First-principles data

Task: estimate the PBEsol result for CoSnCl6 (R-3).
Answer: bulk elastic modulus 31 GPa

Q: What does PBEsol give for Mo2Sb3 (R-3c)?
A: The bulk elastic modulus is 104 GPa.

Q: What does r2SCAN give for MoNi3 (R-3m)?
A: The bulk elastic modulus is 214 GPa.

Q: What does SevenNet-0 (machine-learned potential) give for Zn2GeVP4 (I-4)?
A: The bulk elastic modulus is 65 GPa.